We ran HSE06 hybrid DFT on Cu2Au2Ag (C2/c) (+1.5% biaxial strain in the (001) plane, other dimensions held) and found that its computed E$_{gap}$ is 0.00 eV.